Calculated properties

harmonic transition-state theory on RPBE//rev-vdW-DF2 predicts that the reaction HF* → F* + H* on Ru/Si-terminated CsCl-type RuSi(110) has a log10 of the forward rate constant in s⁻¹ (200 °C) of 4.2, a log10 of the forward rate constant in s⁻¹ (300 °C) of 5.4, a log10 of the forward rate constant in s⁻¹ (400 °C) of 6.2, a log10 of the backward rate constant in s⁻¹ (300 °C, per site at unit coverages) of 0.6 and a log10 of the reaction probability per collision from the gas (300 °C) of -7.7.

harmonic transition-state theory on optB88-vdW//rev-vdW-DF2 gives the reaction Ir(MeCp)(chd)* + O* → Ir(cyclo[C(CH2)CHCHCHCH])(chd)* + OH* on Ir(111) precovered with 7.4 O per nm² (1.61 nm² cell, chd: 1,3-cyclohexadiene) (remark: the same calculation in rev-vdW-DF2 missed its lab check on clean surfaces' barriers; an adsorbed state may be short-lived; may be too fast, as any rise to the separated fragments isn't counted) a log10 of the forward rate constant in s⁻¹ (200 °C, per site at unit coverages) of 3.4, a log10 of the forward rate constant in s⁻¹ (300 °C, per site at unit coverages) of 5.2 and a log10 of the forward rate constant in s⁻¹ (400 °C, per site at unit coverages) of 6.4.

harmonic transition-state theory on rev-vdW-DF2 gives the decomposition of adsorbed SiIN(C(CH3)(NCH3))(CH3) to adsorbed N,N'-dimethylacetamidinate and adsorbed SiI over Si-terminated NiSi2(111) (Me-amd: N,N'-dimethylacetamidinate) (remark: this method missed its lab check on barriers; a lower path, on which other bonds change too, may exist) a log10 of the forward rate constant in s⁻¹ (200 °C) of 4.2, a log10 of the forward rate constant in s⁻¹ (300 °C) of 5.7, a log10 of the forward rate constant in s⁻¹ (400 °C) of 6.9 and a log10 of the backward rate constant in s⁻¹ (300 °C, per site at unit coverages) of 5.2.

harmonic transition-state theory on r2SCAN+rVV10//rev-vdW-DF2 gives the reaction CH2CCHCCH* → CHCCHCCH* + H* on Al/Ir-terminated IrAl(110) (remark: the same calculation in rev-vdW-DF2 missed its lab check on barriers) a log10 of the forward rate constant in s⁻¹ (200 °C) of 9.3, a log10 of the forward rate constant in s⁻¹ (300 °C) of 10.0, a log10 of the forward rate constant in s⁻¹ (400 °C) of 10.5, a log10 of the backward rate constant in s⁻¹ (300 °C, per site at unit coverages) of 7.0 and a log10 of the reaction probability per collision from the gas (300 °C) of 0.0.